Computed values

crystal & symmetry & case & functional & formation energy [eV] \\
\hline
hexagonal Sn$_3$Rh$_6$SrSb & #187 & neutral Rh vacancy, 3k site at (0.21, 0.79, 0.5), Rh-rich conditions & r2SCAN meta-GGA & 0.82 \\
α-Sn$_3$Co & - & neutral Sn vacancy, 16g site at (0.17, 0.2, 0.7), under Sn-rich conditions & r2SCAN meta-GGA & 0.97 \\
hexagonal BaAlBO$_3$F$_2$ & #190 & neutral O vacancy, oxygen-rich environment & r2SCAN meta-GGA & 6.48 \\
Mo2Se3S & P3m1 & neutral Se vacancy, site 1a at 0 0 0.62, Se-rich & r2SCAN+rVV10 & 2.85 \\
trigonal Sn$_4$Rh & #152 & neutral Sn vacancy, Wyckoff 3b (0.08, 0, 5/6), Sn-rich chemical potentials & r2SCAN meta-GGA & 0.19 \\
rhombohedral SnSb$_2$Te$_4$ & #166 & neutral Te vacancy, 6c position, (x, y, z) = (0, 0, 0.13), tellurium-rich environment & r2SCAN+rVV10 & 1.69 \\
monoclinic BaN$_2$ & #15 & neutral Ba vacancy, barium-rich environment & r2SCAN meta-GGA & 3.28 \\
trigonal AlLaSi$_2$ & #164 & neutral Al vacancy, aluminum-rich environment & r2SCAN meta-GGA & 1.22 \\
SrCaSn2O6 & Pmn21 & neutral Sn vacancy, Sn-rich & r2SCAN meta-GGA & 10.51 \\
LiBaF3 & Pm-3m & neutral Ba vacancy, Ba-rich & r2SCAN meta-GGA & 14.05 \\
orthorhombic LaOS & #64 & neutral S vacancy, sulfur-rich environment & r2SCAN meta-GGA & 0.75 \\
tetragonal Cu$_2$Bi$_2$O$_2$SeS & #99 & neutral Bi vacancy, lattice site 1a (0 0 0), μ_Bi at the Bi-rich limit & r2SCAN meta-GGA & 1.15 \\